Relaxed structures from a DFT study of interstitial C near the interface of SiO2 on 4H-SiC(1-100)

They can include metastable forms and reference structures, such as a clean host or a free molecule. Learned potentials proposed many of the starting structures, and made any amorphous part.

A periodic cell (C161H8O138Si224, charge +1, net moment 1 μB), relaxed in HSE06:
531
Lattice="12.3112 10.0772 0 -12.3112 10.0772 0 -0.1149 0.7693 25.09" pbc="T T T"
C -7.7 7.192 0.144
Si -4.678 5.167 0.199
Si 4.519 5.28 0.203
C -4.538 7.074 0.194
C 4.609 7.191 0.196
H -9.275 10.035 0.176
H 3.037 10.028 0.198
Si -4.676 15.215 0.207
Si 4.531 15.355 0.177
C 1.477 17.259 0.215
Si 1.479 5.294 0.331
C 7.652 7.1 0.335
C 1.489 7.184 0.261
Si 1.481 15.368 0.314
Si -1.56 5.148 0.375
C -1.564 7.04 0.386
Si -1.565 15.21 0.38
C -1.594 17.1 0.366
Si 3.026 2.786 1.129
C -3.156 4.544 1.15
Si -9.255 7.763 1.116
Si -6.142 7.771 1.05
Si 3.024 12.865 1.129
C -6.229 14.661 1.056
C 6.078 14.653 1.058
Si -0.017 2.65 1.171
C -0.008 4.535 1.191
C 3.034 4.678 1.204
Si -3.096 7.759 1.209
Si -0.032 7.761 1.206
Si 3.043 7.764 1.159
Si 6.078 7.778 1.207
Si 9.232 7.778 1.232
C -9.269 9.631 1.197
C -0.077 9.641 1.213
C 3.042 9.632 1.222
C 6.156 9.649 1.214
C -6.142 9.656 1.166
C -3.118 9.657 1.195
C 9.191 9.654 1.211
Si -0.015 12.723 1.174
Si -6.215 12.76 1.151
Si -3.129 12.767 1.247
Si 6.097 12.769 1.157
C -3.164 14.628 1.15
C -0.011 14.613 1.182
C 3.033 14.758 1.187
Si -0.03 17.836 1.179
C -0.081 19.713 1.202
Si -3.126 2.703 1.25
C 1.529 2.085 2.035
Si -10.81 10.27 2.048
Si -7.719 10.278 2.026
C -7.762 12.181 2.01
C 1.529 12.167 2.042
C 4.547 12.184 2.016
C -1.568 2.08 2.085
Si -4.647 10.265 2.101
Si -1.589 10.264 2.112
Si 1.495 10.274 2.062
Si 4.577 10.29 2.06
Si 7.66 10.274 2.127
Si 10.732 10.268 2.121
C -4.68 12.165 2.08
C -1.57 12.163 2.084
C 7.634 12.163 2.084
Si -6.202 5.219 2.88
Si -3.132 5.215 2.931
Si 6.102 5.215 2.907
C -6.163 7.118 2.85
C 3.046 7.139 2.943
C 6.111 7.113 2.944
Si -3.136 15.29 2.942
C -0.034 17.18 2.937
C 3.048 17.219 2.908
Si -0.029 5.202 2.963
Si 3.039 5.251 2.968
C -3.106 7.11 2.957
C -0.028 7.102 2.96
Si -0.029 15.279 2.958
Si 3.043 15.332 2.951
C -3.12 17.189 2.957
Si -1.571 2.707 3.847
Si 1.511 2.706 3.822
C -4.67 4.596 3.808
C -1.585 4.592 3.826
C 4.58 4.596 3.817
Si -4.651 7.736 3.816
Si -1.568 7.734 3.848
Si 1.504 7.749 3.844
Si 7.652 7.742 3.849
Si -7.711 7.753 3.779
Si 4.574 7.756 3.84
C -10.814 9.635 3.823
C -7.718 9.642 3.805
C 1.495 9.638 3.837
C 4.585 9.644 3.832
Si -7.745 12.783 3.807
Si -4.663 12.781 3.842
Si -1.572 12.782 3.847
Si 1.511 12.787 3.825
Si 4.566 12.793 3.809
Si 7.649 12.788 3.844
C -4.671 14.673 3.815
C -1.587 14.672 3.822
C 1.509 14.677 3.844
C 4.582 14.682 3.807
Si -1.564 17.813 3.847
Si 1.511 17.826 3.823
C 1.508 4.595 3.853
C -4.646 9.625 3.853
C -1.578 9.623 3.864
C 7.665 9.626 3.871
C 10.735 9.622 3.867
Si -0.029 0.186 4.732
C -0.031 2.082 4.714
Si -9.265 10.26 4.702
Si -6.191 10.263 4.712
Si -3.112 10.259 4.742
Si -0.036 10.264 4.733
Si 3.037 10.267 4.719
Si 6.116 10.269 4.729
C -9.271 12.156 4.702
C -6.203 12.158 4.695
C -3.114 12.158 4.722
C -0.033 12.162 4.714
C 3.039 12.162 4.706
C 6.108 12.161 4.696
C 9.198 12.158 4.723
Si 9.203 10.263 4.751
Si -4.657 5.228 5.591
Si -1.578 5.227 5.604
Si 1.5 5.227 5.628
Si 4.581 5.226 5.599
C -7.718 7.126 5.567
C -4.648 7.12 5.591
C -1.57 7.117 5.616
C 1.505 7.121 5.621
C 4.583 7.122 5.607
C 7.665 7.118 5.609
Si -4.656 15.303 5.603
Si -1.577 15.303 5.605
Si 1.503 15.306 5.62
Si 4.585 15.308 5.585
C -1.57 17.193 5.612
C 1.507 17.2 5.603
Si -0.039 2.708 6.488
C -3.111 4.596 6.483
C -0.048 4.597 6.502
C 3.047 4.594 6.501
Si -6.183 7.746 6.472
Si -3.11 7.745 6.494
Si -0.038 7.744 6.512
Si 3.046 7.743 6.505
Si 6.127 7.747 6.492
C -9.269 9.631 6.478
C -6.185 9.633 6.48
C -3.103 9.633 6.507
C -0.036 9.632 6.503
C 3.039 9.633 6.491
C 6.127 9.633 6.492
C 9.211 9.633 6.513
Si -9.274 12.781 6.475
Si -6.192 12.78 6.464
Si -3.106 12.783 6.497
Si -0.04 12.786 6.488
Si 3.037 12.786 6.477
Si 6.119 12.784 6.465
Si 9.206 12.785 6.498
C -6.196 14.669 6.47
C -3.11 14.673 6.486
C -0.046 14.675 6.498
C 3.048 14.676 6.494
C 6.115 14.671 6.464
Si -3.105 17.823 6.503
Si -0.033 17.821 6.505
Si 3.055 17.82 6.481
C -0.033 19.708 6.5
C -7.728 12.154 7.325
C 4.583 12.156 7.326
C -1.564 2.089 7.396
C 1.492 2.079 7.357
Si -10.807 10.262 7.377
Si -7.727 10.26 7.355
Si -4.645 10.264 7.373
Si -1.566 10.267 7.4
Si 1.499 10.265 7.383
Si 4.582 10.262 7.363
Si 7.668 10.266 7.379
Si 10.75 10.268 7.402
C -4.652 12.158 7.352
C -1.566 12.167 7.396
C 1.491 12.159 7.358
C 7.66 12.158 7.352
C -6.171 7.118 8.239
Si -6.193 15.302 8.24
Si 6.118 15.303 8.233
Si -3.106 5.23 8.263
Si -0.054 5.227 8.285
Si 3.049 5.223 8.288
C -3.105 7.122 8.267
C -0.043 7.119 8.292
C 3.055 7.117 8.282
C 6.142 7.116 8.253
Si -3.104 15.306 8.267
Si -0.053 15.304 8.283
Si 3.05 15.302 8.282
C -3.101 17.199 8.273
C -0.041 17.196 8.286
C 3.058 17.196 8.265
Si 1.482 2.697 9.126
C -4.659 4.596 9.091
C 1.484 4.588 9.148
Si -7.692 7.732 9.139
Si -4.641 7.749 9.149
Si 4.618 7.732 9.149
C -7.718 9.616 9.117
C -4.634 9.634 9.141
C 4.593 9.616 9.124
C 7.68 9.634 9.146
Si -7.722 12.782 9.078
Si -4.651 12.785 9.12
Si 1.482 12.776 9.126
Si 4.589 12.783 9.078
Si 7.661 12.786 9.12
C -4.657 14.672 9.095
C 1.486 14.666 9.146
Si -1.562 2.714 9.186
C -1.588 4.606 9.209
C 4.605 4.594 9.167
Si -1.586 7.75 9.185
Si 1.507 7.744 9.159
Si 7.674 7.749 9.156
C -10.813 9.63 9.154
C -1.558 9.639 9.176
C 1.496 9.631 9.158
C 10.757 9.638 9.178
Si -1.562 12.791 9.186
C -1.586 14.683 9.21
C 4.605 14.672 9.163
Si -1.581 17.826 9.187
Si 1.511 17.821 9.151
C -9.263 12.123 9.905
C 3.048 12.123 9.904
C 6.107 12.147 9.95
Si -9.253 10.227 10.005
Si 3.056 10.227 10.008
Si -6.185 10.264 9.988
Si -3.098 10.275 10.045
Si 6.127 10.265 9.992
Si 9.216 10.275 10.047
C -6.205 12.147 9.95
C -3.119 12.157 10.015
C 9.193 12.157 10.014
C -0.017 2.098 10.106
Si -0.027 10.273 10.086
C -0.018 12.176 10.105
Si -0.024 20.348 10.087
Si -4.664 5.235 10.836
Si -4.664 15.312 10.841
Si 1.479 5.236 10.915
C -7.647 7.113 10.922
C -4.633 7.134 10.929
C 1.515 7.127 10.931
C 4.666 7.113 10.931
C 7.681 7.134 10.936
Si 1.479 15.312 10.913
C 1.516 17.203 10.926
Si 4.647 5.22 10.978
Si -1.597 5.258 11.014
C -1.603 7.152 10.989
Si -1.596 15.334 11.018
Si 4.647 15.297 10.974
C -1.601 17.228 10.991
Si -9.278 12.777 11.601
Si 3.033 12.776 11.6
C 3.031 4.587 11.734
Si -6.245 12.752 11.702
Si 6.067 12.753 11.7
C 3.032 14.664 11.731
C -3.192 4.564 11.772
Si 3.108 7.696 11.771
Si -6.137 7.805 11.825
Si -0.032 7.766 11.802
Si 6.176 7.806 11.83
C -9.238 9.568 11.786
C 3.074 9.568 11.788
C -6.174 9.678 11.752
C -3.091 9.697 11.833
C 6.139 9.679 11.755
C 9.223 9.697 11.836
Si -3.104 12.762 11.787
Si 9.209 12.763 11.784
C -6.105 14.625 11.846
C -3.192 14.641 11.777
C 6.207 14.626 11.843
Si -0.031 17.839 11.807
Si 3.109 17.773 11.765
Si -0.014 2.755 11.921
C -0.048 4.652 11.922
Si -3.14 7.821 11.867
C -0.019 9.629 11.881
Si -0.014 12.829 11.922
C -0.047 14.725 11.923
Si -3.137 17.898 11.87
C -0.018 19.703 11.885
C 1.614 2.053 12.647
Si -7.72 10.28 12.639
Si 4.591 10.281 12.641
C 1.615 12.128 12.647
C -7.798 12.169 12.574
C -4.71 12.198 12.626
C 4.514 12.169 12.572
C 7.603 12.199 12.623
C -1.577 2.09 12.706
Si -10.738 10.224 12.686
Si 1.572 10.223 12.686
Si -4.665 10.332 12.664
Si 7.649 10.334 12.663
C -1.578 12.165 12.708
Si -1.55 10.293 12.79
Si 10.764 10.297 12.791
O -3.614 4.94 13.124
O -3.617 15.019 13.129
O 3.279 6.921 13.222
O 3.28 16.999 13.215
O -0.07 7.111 13.301
O -0.076 17.177 13.305
Si 2.986 5.332 13.438
Si 2.987 15.41 13.435
O -5.927 7.505 13.451
O 6.388 7.507 13.457
O -3.342 7.566 13.495
Si -5.156 14.521 13.506
Si 7.158 14.521 13.502
O -3.337 17.646 13.501
Si 0.082 5.518 13.603
Si 0.082 15.582 13.609
H -1.647 2.482 13.73
H -1.647 12.556 13.732
O 2.124 2.528 13.926
O 2.126 12.605 13.925
O -4.998 12.911 13.863
O 7.314 12.911 13.86
H -7.679 9.83 14.044
H 4.632 9.832 14.046
Si -8.547 12.855 14.108
Si 3.767 12.857 14.105
O 1.56 5.246 14.179
O -10.566 9.728 14.22
O -4.704 9.724 14.177
O 1.742 9.716 14.215
O 7.611 9.729 14.178
O 1.564 15.324 14.18
O 4.001 4.401 14.309
Si -4.655 8.098 14.325
Si 7.661 8.103 14.326
O 4.003 14.481 14.305
O -1.482 9.836 14.365
O 10.833 9.85 14.371
O -5.661 5.119 14.839
O -0.924 5.129 14.8
O -5.671 15.198 14.842
O -0.916 15.165 14.807
O -8.101 12.155 15.467
O 4.216 12.16 15.463
O 2.804 7.738 15.748
Si 1.779 9.002 15.66
O 2.809 17.818 15.728
Si 1.782 19.08 15.659
O -4.647 7.818 15.917
O 7.668 7.828 15.921
Si -1.114 9.41 15.889
Si -1.106 19.496 15.891
O 0.254 8.535 15.956
O 0.255 18.612 15.951
Si -0.942 4.68 16.349
O -1.218 3.084 16.363
O -7.205 6.412 16.432
O -1.27 13.16 16.442
Si -0.955 14.745 16.366
Si -6.191 15.233 16.365
Si 6.132 15.236 16.362
O 5.088 6.403 16.457
O -2.336 8.652 16.591
O -2.329 18.741 16.597
O 2.311 10.095 16.744
Si -8.294 7.526 16.799
Si 4.007 7.527 16.825
O -10.006 10.084 16.76
O -0.808 10.683 16.815
O 11.523 10.685 16.83
Si -8.087 12.907 16.899
Si 4.223 12.914 16.894
O -6.799 13.853 16.944
O 5.503 13.867 16.943
O 2.986 3.851 17.076
O 0.48 4.923 17.123
O -2.154 5.398 17.115
O -7.657 9.024 17.054
O 4.652 9.023 17.071
O 2.97 13.917 17.072
O 0.469 14.987 17.137
O -2.163 15.501 17.106
O -4.856 5.246 17.235
Si -3.783 8.328 17.228
Si 8.533 8.339 17.227
O -4.868 15.344 17.236
Si -0.578 2.055 17.428
Si -0.6 12.105 17.466
O 0.97 2.424 17.707
Si -8.683 10.139 17.705
Si 3.627 10.153 17.698
O 0.952 12.481 17.7
Si 1.569 3.928 17.82
Si 1.555 13.98 17.821
O -8.103 11.64 17.912
O 4.218 11.648 17.905
Si -3.494 5.505 18.008
O -4.499 9.608 17.975
O 7.827 9.62 17.982
Si -3.502 15.595 18
O 3.291 7.12 18.227
O 3.303 17.179 18.196
O -3.613 7.115 18.324
O -3.614 17.205 18.329
O -1.269 2.261 18.87
O -1.255 12.243 18.931
O -3.431 4.352 19.164
O -9.038 9.575 19.185
O 3.248 9.616 19.18
O -3.447 14.444 19.16
O 1.867 4.353 19.35
O 1.85 14.374 19.358
Si -8.83 7.999 19.529
Si -4.247 10.186 19.499
Si 8.112 10.186 19.503
Si 3.396 8.044 19.552
O -2.671 9.801 19.628
O 9.702 9.798 19.58
O -4.403 11.845 19.761
O 7.955 11.832 19.808
O -7.324 7.757 20.032
O -0.232 18.346 20.036
O 4.893 7.803 20.117
O -0.534 8.219 20.337
Si -3.754 13.299 20.295
Si 8.604 13.311 20.33
Si -0.964 2.229 20.458
O 2.169 7.662 20.504
O -5.214 9.312 20.511
O 7.132 9.285 20.504
Si -1.018 12.272 20.53
Si -1.333 19.472 20.483
O 2.344 17.629 20.562
Si -1.586 9.4 20.75
Si 1.263 4.391 20.844
Si 1.239 14.437 20.847
O 11.718 10.778 20.863
O 0.233 3.16 20.983
O 0.461 5.792 21.022
O 0.186 13.225 21.017
O 0.478 15.875 20.983
Si 0.801 17.465 20.969
O -2.347 2.772 21.09
Si 0.68 7.395 21.063
Si -6.127 8.059 21.062
Si 6.165 8.065 21.06
O -0.754 10.762 21.062
O -2.407 12.881 21.089
O 6.981 6.663 21.249
O -5.319 6.668 21.281
O -4.563 14.2 21.431
O 7.845 14.235 21.468
O -2.08 18.814 21.728
O 2.469 4.187 21.942
O -2.567 8.954 21.947
O 2.444 14.231 21.944
Si -4.47 15.667 22.112
Si -4.461 5.627 22.189
O -2.946 16.331 22.196
O -3.028 6.412 22.387
O -6.855 8.338 22.476
O 5.488 8.316 22.519
O 0.637 18.032 22.475
O 0.651 7.914 22.581
Si -2.586 17.788 22.771
Si -2.901 7.888 23.079
O 8.164 8.355 23.129
O -9.376 8.999 23.133
O 2.953 8.967 23.162
Si 2.75 4.528 23.498
Si 2.742 14.587 23.493
Si -7.83 8.929 23.597
Si 4.49 8.915 23.636
Si 1.4 18.878 23.616
O -4.968 5.449 23.732
Si 1.414 8.798 23.671
O -11.571 10.301 23.684
O 0.777 10.308 23.714
O -7.319 10.484 23.734
O -4.885 15.634 23.7
O 4.099 5.44 23.777
O 4.992 10.473 23.754
O 4.091 15.494 23.762
O 1.464 5.432 23.921
O -4.287 8.234 23.91
O 7.655 10.932 23.928
O 10.479 10.922 23.91
O -4.655 10.984 23.877
O -1.814 10.953 23.915
O 1.454 15.5 23.906
H -1.619 5.497 24.057
O -1.642 8.124 24.076
H -1.647 15.574 24.054
O -1.709 18.154 24.052
C 7.479 8.408 24.152
Si -0.336 1.037 24.578
O 2.863 3.28 24.57
Si -0.326 11.115 24.586
Si -6.132 11.195 24.564
Si 6.164 11.176 24.607
Si -3.237 11.289 24.621
Si 9.082 11.297 24.644
O 2.854 13.345 24.573
O -0.111 2.651 24.781
O -0.095 12.733 24.786
O -6.346 12.806 24.758
O 5.969 12.78 24.776
O -3.232 12.913 24.832
O 9.077 12.907 24.836
